When a (103)-oriented surface of Pd4Sr3Sb4 in No. 71 is calculated with r2SCAN, the electron work function is 3.3 eV.
When a (103)-oriented surface of In4NiMg in No. 140 (non-spin-polarized) is calculated with r2SCAN, the electron work function is 4.0 eV.
When a (001)-oriented surface of TaZrN in No. 129 is calculated with r2SCAN, the electron work function is 2.0 eV.
When a (105)-oriented surface of In2BiTe3 in No. 71 is calculated with RPBE, the electron work function is 4.3 eV.
We ran r2SCAN on a (021)-oriented surface of Zn5AuCa2 in No. 63 and found that its electron work function is 3.1 eV.
We ran r2SCAN on a (112)-oriented surface of Ga2Cu3Pd3 in No. 115 and found that its electron work function is 4.8 eV.
We ran r²SCAN+rVV10 on a (211)-oriented surface of InCa in No. 221 and found that its electron work function is 3.3 eV.
We ran r2SCAN on a (101)-oriented surface of Be3Ru in No. 139 and found that its electron work function is 4.8 eV.
We ran r2SCAN on a (40-1)-oriented surface of Pd7Mn3 in No. 12 and found that its electron work function is 4.4 eV.
When a (10-12)-oriented surface of Fe3Y in No. 194 is calculated with r2SCAN, the electron work function is 3.3 eV.
We ran PBEsol on a (130)-oriented surface of GaHf4N2 in No. 63 and found that its electron work function is 3.8 eV.
When a (0001)-oriented surface of Al4Co3 in No. 166 is calculated with r2SCAN, the electron work function is 4.6 eV.
We ran r2SCAN on a (11-21)-oriented surface of Al3Zr4 in No. 191 and found that its electron work function is 3.8 eV.
We ran r2SCAN on the (02-21) surface of Mg2RhZn3 in R-3m and found that its electron work function is 4.1 eV.
When a (112)-oriented surface of In8AgLa2 in No. 123 is calculated with r2SCAN, the electron work function is 3.8 eV.
We ran r²SCAN+rVV10 on a (11-1)-oriented surface of Mo7Nb3 in No. 12 and found that its electron work function is 4.0 eV.
When a (100)-oriented surface of Tl3Er5 in No. 140 is calculated with r²SCAN+rVV10, the electron work function is 3.4 eV.
When a (105)-oriented surface of La5N4F in No. 71 is calculated with r2SCAN, the electron work function is 2.3 eV.
When a (22-1)-oriented surface of SnLa2Te in No. 15 is calculated with r2SCAN, the electron work function is 3.4 eV.
We ran r²SCAN+rVV10 on a (10-11)-oriented surface of Zn6V in No. 148 and found that its electron work function is 4.3 eV.
We ran r2SCAN on a (110)-oriented surface of Ru3Si in No. 123 and found that its electron work function is 4.9 eV.
When a (010)-oriented surface of Zn6Ir11B5 in No. 25 is calculated with r2SCAN, the electron work function is 4.1 eV.
When a (001)-oriented surface of AuAgSe in No. 12 is calculated with r2SCAN, the electron work function is 5.1 eV.
We ran r2SCAN on a (0001)-oriented surface of PtYAs in No. 194 and found that its electron work function is 2.2 eV.